Task: estimate the G0W0@ωB97X-D3(BJ)//ωB97X-D3(BJ) result for gaseous GeH3Ph (name: phenylgermane).
Answer: ionization energy of occupied level 13, counted from the highest, degenerate levels grouped 19.7 eV

Task: estimate the G0W0@ωB97X-D3(BJ)//ωB97X-D3(BJ) result for gaseous SeCl(NHtBu) (name: (tert-butylamido)chloroselenium).
Answer: ionization energy of occupied level 13, counted from the highest, degenerate levels grouped 16.6 eV and ionization energy of occupied level 14, counted from the highest, degenerate levels grouped 18.8 eV

Task: estimate the G0W0@ωB97X-D3(BJ)//ωB97X-D3(BJ) result for gaseous Hf(OMe)3(SMe) (name: (methanethiolato)trimethoxohafnium) (remark: not checked against measurements).
Answer: ionization energy of occupied level 13, counted from the highest, degenerate levels grouped 22.0 eV, ionization energy of occupied level 14, counted from the highest, degenerate levels grouped 23.7 eV and ionization energy of occupied level 15, counted from the highest, degenerate levels grouped 30.2 eV

Q: What does G0W0@ωB97X-D3(BJ)//ωB97X-D3(BJ) give for gaseous OsCp2 (name: bis(cyclopentadienyl)osmium) (remark: not checked against measurements)?
A: The ionization energy of occupied level 13, counted from the highest, degenerate levels grouped is 26.6 eV and the ionization energy of occupied level 14, counted from the highest, degenerate levels grouped is 27.3 eV.

Q: What does G0W0@ωB97X-D3(BJ)//ωB97X-D3(BJ) give for gaseous RuMeCl2 (name: dichloro(methyl)ruthenium) (remark: not checked against measurements)?
A: The ionization energy of occupied level 13, counted from the highest, degenerate levels grouped is 13.6 eV, the ionization energy of occupied level 14, counted from the highest, degenerate levels grouped is 13.8 eV, the ionization energy of occupied level 15, counted from the highest, degenerate levels grouped is 14.6 eV, the ionization energy of occupied level 16, counted from the highest, degenerate levels grouped is 15.1 eV, the ionization energy of occupied level 17, counted from the highest, degenerate levels grouped is 15.1 eV and the ionization energy of occupied level 18, counted from the highest, degenerate levels grouped is 15.3 eV.

Task: estimate the G0W0@ωB97X-D3(BJ)//ωB97X-D3(BJ) result for gaseous SiMe(OEt)2 (name: diethoxo(methyl)silicon) (remark: not checked against measurements).
Answer: ionization energy of occupied level 13, counted from the highest, degenerate levels grouped 14.3 eV, ionization energy of occupied level 14, counted from the highest, degenerate levels grouped 14.4 eV, ionization energy of occupied level 15, counted from the highest, degenerate levels grouped 14.7 eV, ionization energy of occupied level 16, counted from the highest, degenerate levels grouped 16.2 eV, ionization energy of occupied level 17, counted from the highest, degenerate levels grouped 16.4 eV and ionization energy of occupied level 18, counted from the highest, degenerate levels grouped 16.7 eV

Q: What does G0W0@ωB97X-D3(BJ)//ωB97X-D3(BJ) give for gaseous Mo(CNMe) (name: (methyl isocyanide)molybdenum) (remark: not checked against measurements; a ground state's spin is unsure)?
A: The ionization energy of occupied level 13, counted from the highest, degenerate levels grouped is 27.9 eV.

Task: estimate the G0W0@ωB97X-D3(BJ)//ωB97X-D3(BJ) result for gaseous Pt(CO)2(PMe3) (name: dicarbonyl(trimethylphosphine)platinum) (remark: not checked against measurements).
Answer: ionization energy of occupied level 13, counted from the highest, degenerate levels grouped 15.7 eV, ionization energy of occupied level 14, counted from the highest, degenerate levels grouped 16.1 eV, ionization energy of occupied level 15, counted from the highest, degenerate levels grouped 18.3 eV, ionization energy of occupied level 16, counted from the highest, degenerate levels grouped 18.3 eV, ionization energy of occupied level 17, counted from the highest, degenerate levels grouped 18.6 eV and ionization energy of occupied level 18, counted from the highest, degenerate levels grouped 22.9 eV

Q: What does G0W0@ωB97X-D3(BJ)//ωB97X-D3(BJ) give for gaseous Hf(SiMe3)Cl3 (name: trichloro(trimethylsilyl)hafnium) (remark: not checked against measurements)?
A: The ionization energy of occupied level 13, counted from the highest, degenerate levels grouped is 24.8 eV.

Task: estimate the G0W0@ωB97X-D3(BJ)//ωB97X-D3(BJ) result for gaseous TiEtCl (name: chloro(ethyl)titanium) (remark: not checked against measurements).
Answer: ionization energy of occupied level 13, counted from the highest, degenerate levels grouped 24.6 eV

Task: estimate the G0W0@ωB97X-D3(BJ)//ωB97X-D3(BJ) result for gaseous AlCl(NEtMe) (name: chloro(ethylmethylamido)aluminium) (remark: not checked against measurements).
Answer: ionization energy of occupied level 13, counted from the highest, degenerate levels grouped 14.7 eV, ionization energy of occupied level 14, counted from the highest, degenerate levels grouped 15.8 eV, ionization energy of occupied level 15, counted from the highest, degenerate levels grouped 16.2 eV, ionization energy of occupied level 16, counted from the highest, degenerate levels grouped 19.9 eV, ionization energy of occupied level 17, counted from the highest, degenerate levels grouped 21.6 eV and ionization energy of occupied level 18, counted from the highest, degenerate levels grouped 24.2 eV

Task: estimate the G0W0@ωB97X-D3(BJ)//ωB97X-D3(BJ) result for gaseous RhCp(C2Me2) (name: (2-butyne)(cyclopentadienyl)rhodium) (remark: not checked against measurements).
Answer: ionization energy of occupied level 13, counted from the highest, degenerate levels grouped 14.2 eV, ionization energy of occupied level 14, counted from the highest, degenerate levels grouped 14.4 eV, ionization energy of occupied level 15, counted from the highest, degenerate levels grouped 14.6 eV, ionization energy of occupied level 16, counted from the highest, degenerate levels grouped 15.9 eV, ionization energy of occupied level 17, counted from the highest, degenerate levels grouped 17.6 eV and ionization energy of occupied level 18, counted from the highest, degenerate levels grouped 18.0 eV

Q: What does G0W0@ωB97X-D3(BJ)//ωB97X-D3(BJ) give for gaseous MoBr5 (name: molybdenum pentabromide) (remark: not checked against measurements)?
A: The ionization energy of occupied level 13, counted from the highest, degenerate levels grouped is 13.4 eV, the ionization energy of occupied level 14, counted from the highest, degenerate levels grouped is 13.8 eV, the ionization energy of occupied level 15, counted from the highest, degenerate levels grouped is 23.8 eV, the ionization energy of occupied level 16, counted from the highest, degenerate levels grouped is 24.4 eV and the ionization energy of occupied level 17, counted from the highest, degenerate levels grouped is 25.3 eV.

Q: What does G0W0@ωB97X-D3(BJ)//ωB97X-D3(BJ) give for gaseous RhCp(cod) (name: (1,5-cyclooctadiene)(cyclopentadienyl)rhodium) (remark: not checked against measurements)?
A: The ionization energy of occupied level 13, counted from the highest, degenerate levels grouped is 13.0 eV, the ionization energy of occupied level 14, counted from the highest, degenerate levels grouped is 13.0 eV, the ionization energy of occupied level 15, counted from the highest, degenerate levels grouped is 13.7 eV, the ionization energy of occupied level 16, counted from the highest, degenerate levels grouped is 14.3 eV, the ionization energy of occupied level 17, counted from the highest, degenerate levels grouped is 15.0 eV and the ionization energy of occupied level 18, counted from the highest, degenerate levels grouped is 15.3 eV.

Q: What does G0W0@ωB97X-D3(BJ)//ωB97X-D3(BJ) give for gaseous Ir(EtCp)(cod) (name: (1,5-cyclooctadiene)(ethylcyclopentadienyl)iridium) (remark: not checked against measurements)?
A: The ionization energy of occupied level 13, counted from the highest, degenerate levels grouped is 13.2 eV, the ionization energy of occupied level 14, counted from the highest, degenerate levels grouped is 13.8 eV, the ionization energy of occupied level 15, counted from the highest, degenerate levels grouped is 14.1 eV, the ionization energy of occupied level 16, counted from the highest, degenerate levels grouped is 14.6 eV, the ionization energy of occupied level 17, counted from the highest, degenerate levels grouped is 15.3 eV and the ionization energy of occupied level 18, counted from the highest, degenerate levels grouped is 16.1 eV.

Q: What does G0W0@ωB97X-D3(BJ)//ωB97X-D3(BJ) give for gaseous SiMe2(OH) (name: hydroxodimethylsilicon) (remark: not checked against measurements)?
A: The ionization energy of occupied level 13, counted from the highest, degenerate levels grouped is 22.3 eV, the ionization energy of occupied level 14, counted from the highest, degenerate levels grouped is 22.9 eV and the ionization energy of occupied level 15, counted from the highest, degenerate levels grouped is 31.1 eV.

Task: estimate the G0W0@ωB97X-D3(BJ)//ωB97X-D3(BJ) result for gaseous InMe(NiPr2) (name: (diisopropylamido)(methyl)indium) (remark: not checked against measurements).
Answer: ionization energy of occupied level 13, counted from the highest, degenerate levels grouped 14.1 eV, ionization energy of occupied level 14, counted from the highest, degenerate levels grouped 14.5 eV, ionization energy of occupied level 15, counted from the highest, degenerate levels grouped 14.8 eV, ionization energy of occupied level 16, counted from the highest, degenerate levels grouped 15.6 eV, ionization energy of occupied level 17, counted from the highest, degenerate levels grouped 16.0 eV and ionization energy of occupied level 18, counted from the highest, degenerate levels grouped 18.2 eV

Task: estimate the G0W0@ωB97X-D3(BJ)//ωB97X-D3(BJ) result for gaseous In(EtCp)Me (name: (ethylcyclopentadienyl)(methyl)indium) (remark: not checked against measurements).
Answer: ionization energy of occupied level 13, counted from the highest, degenerate levels grouped 15.3 eV, ionization energy of occupied level 14, counted from the highest, degenerate levels grouped 16.4 eV, ionization energy of occupied level 15, counted from the highest, degenerate levels grouped 17.3 eV, ionization energy of occupied level 16, counted from the highest, degenerate levels grouped 17.6 eV, ionization energy of occupied level 17, counted from the highest, degenerate levels grouped 20.1 eV and ionization energy of occupied level 18, counted from the highest, degenerate levels grouped 21.4 eV

Task: estimate the G0W0@ωB97X-D3(BJ)//ωB97X-D3(BJ) result for gaseous CoCp(PH3) (name: (cyclopentadienyl)(phosphine)cobalt) (remark: not checked against measurements).
Answer: ionization energy of occupied level 13, counted from the highest, degenerate levels grouped 11.5 eV, ionization energy of occupied level 14, counted from the highest, degenerate levels grouped 11.7 eV, ionization energy of occupied level 15, counted from the highest, degenerate levels grouped 12.5 eV, ionization energy of occupied level 16, counted from the highest, degenerate levels grouped 13.1 eV, ionization energy of occupied level 17, counted from the highest, degenerate levels grouped 13.2 eV and ionization energy of occupied level 18, counted from the highest, degenerate levels grouped 13.3 eV

Q: What does G0W0@ωB97X-D3(BJ)//ωB97X-D3(BJ) give for gaseous Ta(NMe2) (name: (dimethylamido)tantalum) (remark: not checked against measurements)?
A: The ionization energy of occupied level 13, counted from the highest, degenerate levels grouped is 23.1 eV and the ionization energy of occupied level 14, counted from the highest, degenerate levels grouped is 27.5 eV.

Task: estimate the G0W0@ωB97X-D3(BJ)//ωB97X-D3(BJ) result for gaseous Zn(OAc) (name: (acetato)zinc) (remark: not checked against measurements).
Answer: ionization energy of occupied level 13, counted from the highest, degenerate levels grouped 17.5 eV, ionization energy of occupied level 14, counted from the highest, degenerate levels grouped 17.6 eV, ionization energy of occupied level 15, counted from the highest, degenerate levels grouped 18.4 eV, ionization energy of occupied level 16, counted from the highest, degenerate levels grouped 24.2 eV, ionization energy of occupied level 17, counted from the highest, degenerate levels grouped 30.1 eV and ionization energy of occupied level 18, counted from the highest, degenerate levels grouped 33.1 eV

Q: What does G0W0@ωB97X-D3(BJ)//ωB97X-D3(BJ) give for gaseous ReS2 (name: rhenium disulfide) (remark: not checked against measurements)?
A: The ionization energy of occupied level 13, counted from the highest, degenerate levels grouped is 12.4 eV, the ionization energy of occupied level 14, counted from the highest, degenerate levels grouped is 12.7 eV, the ionization energy of occupied level 15, counted from the highest, degenerate levels grouped is 13.1 eV, the ionization energy of occupied level 16, counted from the highest, degenerate levels grouped is 20.8 eV and the ionization energy of occupied level 17, counted from the highest, degenerate levels grouped is 21.5 eV.

Task: estimate the G0W0@ωB97X-D3(BJ)//ωB97X-D3(BJ) result for gaseous RhCp(NCMe) (name: (acetonitrile)(cyclopentadienyl)rhodium) (remark: not checked against measurements).
Answer: ionization energy of occupied level 13, counted from the highest, degenerate levels grouped 14.9 eV, ionization energy of occupied level 14, counted from the highest, degenerate levels grouped 14.9 eV, ionization energy of occupied level 15, counted from the highest, degenerate levels grouped 16.5 eV, ionization energy of occupied level 16, counted from the highest, degenerate levels grouped 18.0 eV, ionization energy of occupied level 17, counted from the highest, degenerate levels grouped 18.4 eV and ionization energy of occupied level 18, counted from the highest, degenerate levels grouped 23.0 eV

Q: What does G0W0@ωB97X-D3(BJ)//ωB97X-D3(BJ) give for gaseous SeH(NiPr2) (name: (diisopropylamido)hydridoselenium)?
A: The ionization energy of occupied level 13, counted from the highest, degenerate levels grouped is 15.9 eV, the ionization energy of occupied level 14, counted from the highest, degenerate levels grouped is 16.4 eV, the ionization energy of occupied level 15, counted from the highest, degenerate levels grouped is 18.3 eV and the ionization energy of occupied level 16, counted from the highest, degenerate levels grouped is 19.4 eV.